DFT results

Ni3Ge2 (No. 166), (0001) surface plane, 18.3 Å film by LDA (remark: doubtful: it includes the strain energy of another functional's geometry) → surface energy 1.9 J/m2
Ta2C (No. 162), (10-10) surface plane, 7.8 Å film by r2SCAN → surface energy 3.5 J/m2
Ag3TeSe4 (Pmn21), (110) surface, 11.0 Å film by PBEsol → surface energy 0.1 J/m2
KGeTe3 (P-1), (001) surface, 6.5 Å film by LDA (remark: doubtful: it includes the strain energy of another functional's geometry) → surface energy 0.3 J/m2
ordered In0.5Ga0.5S (No. 11), (0 1 0) surface plane, 9.2 Å film by PET-OMAD-S (machine-learned potential) → surface energy 0.3 J/m2
NbAu2Zn3 (No. 123), (1 0 1) surface plane, 8.3 Å film by HSE06 (remark: doubtful: it includes the strain energy of another functional's geometry) → surface energy 1.4 J/m2
HfPdCu (No. 107), (1 1 0) surface plane, 9.5 Å film by PET-OMat-S (machine-learned potential) → surface energy 1.5 J/m2
TiAg2 (No. 191), (10-11) surface plane, 8.9 Å film by PBEsol → surface energy 1.5 J/m2
TiCoSn (No. 194), (11-20) surface plane, 8.8 Å film by HSE06 (remark: doubtful: it includes the strain energy of another functional's geometry) → surface energy 1.6 J/m2
NpSb2 (No. 64), (1 1 0) surface plane, 8.6 Å film by PBEsol → surface energy 0.8 J/m2
MgZrRhZn (F-43m), (110) surface, 9.1 Å film by HSE06 (remark: doubtful: it includes the strain energy of another functional's geometry) → surface energy 1.5 J/m2
MoIr2 (I41/amd), (001) surface, 5.8 Å film by MACE-MPA-0 (machine-learned potential) → surface energy 3.2 J/m2
TiCu2Ga (Fm-3m), (110) surface, 6.3 Å film by r²SCAN+D3(BJ)-ATM → surface energy 2.0 J/m2
Nb4WSi3 (I4/mcm), (101) surface, 9.0 Å film by PET-OMat-S (machine-learned potential) → surface energy 2.3 J/m2
ordered Sn0.4Ge0.6Se0.4Te0.6 (No. 160), (11-20) surface plane, 4.2 Å film by PBEsol → surface energy 0.3 J/m2
Ba3SrPt3 (R-3), (0001) surface, 12.0 Å film by PET-OMat-S (machine-learned potential) → surface energy 0.3 J/m2
MgCuP (F-43m), (110) surface, 10.2 Å film by PET-OMat-S (machine-learned potential) → surface energy 0.7 J/m2
Mg4ZrZn5 (P4/mmm), (110) surface, 6.8 Å film by PET-OMat-S (machine-learned potential) → surface energy 0.8 J/m2
Zr5Ti4Ir4 (No. 87), (1 1 0) surface plane, 7.5 Å film by PET-OMat-S (machine-learned potential) → surface energy 2.0 J/m2
Sc3RhAl3Si2 (No. 189), (10-10) surface plane, 22.8 Å film by SevenNet-l3i5 (machine-learned potential) → surface energy 1.4 J/m2
Y3AsS2 (No. 71), (1 0 0) surface plane, 3.9 Å film by PBEsol → surface energy 1.2 J/m2
ScHfIrCo (F-43m), (110) surface, 9.0 Å film by HSE06 (remark: doubtful: it includes the strain energy of another functional's geometry) → surface energy 2.1 J/m2
Mn3Fe4 (No. 139), (1 0 1) surface plane, 8.2 Å film by PET-OMat-S (machine-learned potential) → surface energy 2.6 J/m2
zincblende InP, (1 1 0) surface plane, 18.7 Å film by r²SCAN+SOC (remark: doubtful: it includes the strain energy of another functional's geometry) → surface energy 0.7 J/m2; vs expt.: surface energy 0.86 J/m² (single crystal, (110) face, indentation bend fracture)
BeHfSi (P63/mmc), (11-20) surface, 3.7 Å film by LAK (remark: doubtful: it includes the strain energy of another functional's geometry) → surface energy 2.3 J/m2
Y2PdAuAl4 (No. 38), (0 1 0) surface plane, 4.3 Å film by SCAN+rVV10 (remark: doubtful: it includes the strain energy of another functional's geometry) → surface energy 1.7 J/m2
YScTe3 (P21/m), (010) surface, 8.4 Å film by optPBE-vdW (remark: doubtful: it includes the strain energy of another functional's geometry) → surface energy 0.6 J/m2
Ir3Al4 (No. 166), (0001) surface plane, 20.2 Å film by mBEEF (remark: doubtful: it includes the strain energy of another functional's geometry) → surface energy 1.8 J/m2
CaRuRhC2 (No. 119), (1 0 0) surface plane, 11.1 Å film by r²SCAN+SOC → surface energy 1.4 J/m2
Ir2CoAl (No. 156), (11-20) surface plane, 8.1 Å film by mBEEF (remark: doubtful: it includes the strain energy of another functional's geometry) → surface energy 2.4 J/m2
CaPdCuGa (No. 160), (11-20) surface plane, 17.1 Å film by r²SCAN+SOC (remark: doubtful: it includes the strain energy of another functional's geometry) → surface energy 1.1 J/m2
BaFe2Se4 (I4/m), (100) surface, 3.8 Å film by r2SCAN (remark: doubtful) → surface energy 0.0 J/m2